Simulation summary

- CaSr2BaO4 in Cmmm, No. 65: SCAN+rVV10 energy of formation -3.05 eV per atom
- TiS2Br2 in C2/m, No. 12: PET-OMat-S+D3(BJ) (machine-learned potential) energy of formation -1.19 eV per atom
- Sn2Sr3BaS8 in C2, No. 5: r²SCAN energy of formation -1.66 eV per atom
- Si3Sn in Pm-3m, No. 221: LDA energy of formation 0.55 eV per atom
- AlPSe3 in C2/m, No. 12: MACE-MPA-0+D3(BJ) (machine-learned potential) energy of formation -0.37 eV per atom
- RePtTi2 in P4/mmm, No. 123: r²SCAN energy of formation -0.78 eV per atom
- SnPt2Rh in P4/mmm, No. 123: r²SCAN energy of formation -0.38 eV per atom
- K2YBiSe3S in Pm: GGA-PBEsol energy of formation -1.31 eV per atom
- Al2InP2As in I-4m2, No. 119: GGA-PBEsol energy of formation -0.40 eV per atom
- AgPrO in P4/nmm, No. 129: GGA-PBEsol energy of formation -1.92 eV per atom
- Ag3RbTe2 in P-3m1, No. 164: rMS-RPBEl energy of formation -0.41 eV per atom
- AuCa2O2Br in R-3m, No. 166: r²SCAN energy of formation -2.28 eV per atom
- SnPt5P in P4/mmm, No. 123: SCAN energy of formation -0.42 eV per atom
- LiCl3 in R-3m, No. 166: MACE-MPA-0+D3(BJ) (machine-learned potential) energy of formation -1.11 eV per atom
- BaVNiSb2 in I-4m2: GGA-PBEsol energy of formation -0.43 eV per atom
- SnZnAsSb in R3m, No. 160: r2SCAN+D3(BJ) energy of formation -0.12 eV per atom